## α-Al2O3(0001) (hydroxylated, bridging OH: 15.3 nm⁻²), band of the symmetric C-H stretch of CH2 bonded to C and Zn (one mode per cell) at the reacting site after the step O-SiMe3* + ZnEt2 → O-ZnEt* + SiMe3Et (earlier: SiMe3(NMe2) binds at O-H and loses NMe2 as HNMe2), cell covering 1.4 square nanometres
r2SCAN+rVV10 results
remark: the product may have lower forms
bond length averaged over the stretching bonds: 1.096 angstrom
Cartesian interatomic force constant along the bond: 29.2 eV/Å²

## bare Ru(0001), band of the C-H stretch of CH bonded to two C and Ru (7 modes per cell) at the reacting site after the step RuCp2 → C10H9Ru* + H* (RuCp2 dissociates at a C-H bond of a ring), 1.0 nm² cell
r2SCAN+rVV10 results
remark: the product may have lower forms
bond length averaged over the stretching bonds: 1.081 angstrom
Cartesian interatomic force constant along the bond: 33.7 eV/Å²

## (10-10) face of beta-Si3N4 carrying 4.5 NH2 sites and 4.5 NH sites per nm², band of the antisymmetric N-H stretch of weakly hydrogen-bonded NH2 bonded to Si (one mode per cell) at the reacting site after the step N-H* + Hf(NMe2)4 → N-Hf(NMe2)3* + HNMe2, cell covering 1.3 square nanometres
rev-vdW-DF2 results
remark: the product may have lower forms
bond length averaged over the stretching bonds: 1.026 angstrom

## α-cristobalite SiO2(101) surface with 4.9 single silanol groups per nm², band of the O-H stretch of weakly hydrogen-bonded OH bonded to Hf and Si (one mode per cell) at the reacting site after the step Ge-O-H* + Hf(NMe2)4 → Ge-O-Hf(NMe2)3* + HNMe2 (earlier: GeCl4 binds at O-H and loses Cl as HCl, then H2O replaces the grafted group's Cl with OH, releasing HCl (three times)), cell covering 1.6 square nanometres
r2SCAN+rVV10 results
remark: the product may have lower forms
bond length averaged over the stretching bonds: 0.970 angstrom
Cartesian interatomic force constant along the bond: 46.2 eV/Å²
H···O hydrogen-bond length: 2.44 angstrom

## Ir(111) with 0.25 ML of O in fcc hollows, (2×2), band of the antisymmetric C-H stretch of CH2 bonded to C and Ir (one mode per cell) at the reacting site after the step Pt(MeCp)Me3 → C9H15Pt* + H* (Pt(MeCp)Me3 dissociates at a C-H bond of the ring's methyl), cell covering 1.0 square nanometres
rev-vdW-DF2 results
remark: the product may have lower forms
bond length averaged over the stretching bonds: 1.100 angstrom

## Cl-covered Si(001)-2×1, band of the symmetric Si-Cl stretch of Cl bonded to Si (mixed with the Ge-Si stretch of Si bonded to three Cl and Ge; one mode per cell) at the reacting site after the step SiCl2(g) + Cl* → SiCl3* (at a surface Ge atom next to Si), 2.4 nm² cell
rev-vdW-DF2 results
remark: the product may have lower forms
bond length averaged over the stretching bonds: 2.053 angstrom

## Mo(110), with half a layer of O in threefold hollows (2×1), band of the N-N stretch of NH2 bonded to Mo and N (mixed with the wag of NH2 bonded to Mo and N; one mode per cell) at the reacting site after the step N2H4 → NHNH2* + H* (N2H4 dissociates at a bond to H), 1.1 nm² cell
rev-vdW-DF2 results
remark: the product may have lower forms
bond length averaged over the stretching bonds: 1.431 angstrom

## hydroxyl-covered monoclinic HfO2(001) with 7.6 bridged OH groups per nm², band of the Hf-O stretch of OH bonded to two Hf (mixed with the antisymmetric Hf-O stretch of O bonded to three Hf; bend of OH bonded to two Hf; one mode per cell) at the reacting site before the step O-H* + (O)2HfCl2* → (O)3HfCl* + HCl (earlier: HfCl4 binds at O-H and loses Cl as HCl, then the grafted group loses Cl as HCl to another O-H; one surface proton had also moved), cell covering 1.1 square nanometres
rev-vdW-DF2 results
bond length averaged over the stretching bonds: 2.125 angstrom

## amorphous InGaZnO4 with a surface OH density of 6.9 nm⁻², band of the O-H stretch of OH bonded to Ga (one mode per cell) at the reacting site before the step O-H* + SiMe3(NMe2) → O-SiMe3* + HNMe2, cell covering 1.2 square nanometres
rev-vdW-DF2 results
remark: one small patch, and a learned potential made the glass
bond length averaged over the stretching bonds: 0.973 angstrom

## clean Al(111), band of the antisymmetric Mo-C stretch of C bonded to Mo and O (3 modes per cell) at the reacting site after the step Mo(CO)6 → Mo(CO)5* + CO*, cell covering 1.1 square nanometres
r2SCAN+rVV10 results
remark: the product may have lower forms
bond length averaged over the stretching bonds: 2.050 angstrom
Cartesian interatomic force constant along the bond: 4.5 eV/Å²

## saturated AlN(10-10) with one Al–OH bond per topmost Al and one N–H bond per topmost N, band of the O-H stretch of weakly hydrogen-bonded OH bonded to Al (one mode per cell) at the reacting site after the step O-H* + HfCl4 → O-HfCl3* + HCl, cell covering 0.9 square nanometres
r2SCAN+rVV10 results
remark: the product may have lower forms
bond length averaged over the stretching bonds: 0.961 angstrom
Cartesian interatomic force constant along the bond: 50.3 eV/Å²
H···O hydrogen-bond length: 2.59 angstrom

## clean Co(0001), band of the symmetric Hf-Cl stretch of Cl bonded to Hf (one mode per cell) at the reacting site after the step HfCl4 → HfCl3* + Cl*, cell covering 0.8 square nanometres
r2SCAN+rVV10 results
remark: the product may have lower forms
bond length averaged over the stretching bonds: 2.359 angstrom
Cartesian interatomic force constant along the bond: 11.7 eV/Å²